Computed values

Formula & Case & Functional & Remark & Result \\
\hline
GaN(10-10) (clean surface) & etch step SOCl2(g) → Cl (on 1 Ga) + SOCl (on 1 Ga and 1 N) (SOCl2 breaking its S-Cl bond), A_cell = 0.99 nm² & r2SCAN+rVV10 & - & change in zero-point energy upon adsorption, before reaction 0.02 eV \\
θ-phase TaN(0001) with one monolayer of NH occupying the lattice sites of the next N layer & reaction N-H* + Ta(NtBu)(NEtMe)3 → N-Ta(NtBu)(NEtMe)2* + HNEtMe (first ligand exchange), in-plane supercell area 0.89 nm² & r2SCAN+rVV10 & its electronic state is in doubt & change in zero-point energy on adsorption, before reaction 0.01 eV; change in zero-point energy from the separated reactants to the separated products 0.03 eV \\
hydroxylated monoclinic-phase HfO2 (-111), OH site density 2.3 per nm² terminal plus 2.3 per nm² bridging & reaction O-H* + Cu(acac)2 → O-Cu(acac)* + Hacac (first ligand exchange), in-plane supercell area 1.31 nm² & r2SCAN+rVV10 & - & change in zero-point energy on adsorption, before reaction 0.00 eV; change in zero-point energy from the separated reactants to the separated products 0.00 eV \\
W(110) surface with a (2×1) O overlayer at 0.5 ML occupying threefold hollow sites & etch step *W + *OH + HBr(g) → *W-Br + H2O(g) (HBr turning OH into H2O; once the site has reacted with 1 HBr), 1.13 nm² slab cell & r2SCAN+rVV10 & - & ZPVE correction to the adsorption energy before reaction 0.03 eV \\
low-cristobalite SiO2(101) carrying 4.9 single (Q³) SiOH groups per 100 Å² & reaction O-Si(NCO)3* + NH3 → O-Si(NCO)2(NH2)* + HNCO (co-reactant's ligand exchange; following O-H* + Si(NCO)4 → O-Si(NCO)3* + HNCO; the grafted Si is bonded to one O of the surface), A_cell = 1.63 nm² & r2SCAN+rVV10 & the reference surface relaxed to a lower form & ZPE contribution to the adsorption energy of the intact reactant 0.17 eV \\
1L MoS2 with a top-layer S vacancy concentration of 1/16 & etch step CF3I(g) → I and CF3, at the surface (CF3I breaking its C-I bond), A_cell = 1.40 nm² & r2SCAN+rVV10 & - & change in zero-point energy upon adsorption, before reaction 0.01 eV; zero-point term in the energy of reaction, referenced to the separated reactants -0.01 eV \\
(001) SnF4 & ligand transfer F* + TiCl4 → Cl* + TiFCl3, which hands Cl to a top Sn atom (originally bonded to 6 F; already with 1 Cl in place of as many F), 1.65 nm² slab cell & r2SCAN+rVV10 & - & ZPVE correction to the adsorption energy before reaction 0.02 eV \\
Ir(111), with a quarter layer of O in fcc hollows (2×2) & reaction Ru(EtCp)2 → Ru(EtCp)* + EtCp* (dissociative adsorption), 1.02 nm² cell & r2SCAN+rVV10 & - & change in zero-point energy on adsorption, before reaction -0.09 eV; change in the product's energy relative to the separated reactants on including ZPE -0.06 eV \\
clean (010) facet of β-Ga2O3 & ligand transfer O* + TiF4 → O-TiF3* + F*, which hands F to a top Ga atom (originally bonded to 3 O), 1.37 nm² slab cell & r2SCAN+rVV10 & the surface is metastable, as it has a lower form & ZPVE correction to the adsorption energy before reaction 0.05 eV; zero-point correction to ΔEr, infinitely separated reactants to product 0.05 eV \\
hydroxylated α-Al2O3(0001) slab carrying 15.3 bridging OH groups per square nanometre & reaction O-GaEt2* + H2O → O-GaEt(OH)* + C2H6 (co-reactant's ligand exchange; following O-H* + GaEt3 → O-GaEt2* + C2H6; the grafted Ga is bonded to one O and one OH of the surface), A_cell = 1.37 nm² & r2SCAN+rVV10 & includes a rearrangement of the surface & ZPE contribution to the adsorption energy of the intact reactant 0.09 eV \\
bare In0.5Ga0.5As(110) & etch step *In + *AsH2 + HF(g) → *In-F + AsH3(g) (HF turning AsH2 into AsH3, with its F going to In; once the site has reacted with 2 HF), 1.46 nm² cell & r2SCAN+rVV10 & the alloy is an ordered stand-in & change in zero-point energy upon adsorption, before reaction 0.05 eV; ZPE(separated products) − ZPE(separated reactants) -0.04 eV \\
otherwise H-covered Si(001)-2×1 & reaction H2Se(g) → SeH* + H* (dissociative adsorption) at neighbouring atoms of two dimers in one row (bare Si and bare Si), 2.36 nm² cell & r2SCAN+rVV10 & - & change in zero-point energy on adsorption, before reaction 0.07 eV; change in the product's energy relative to the separated reactants on including ZPE 0.08 eV \\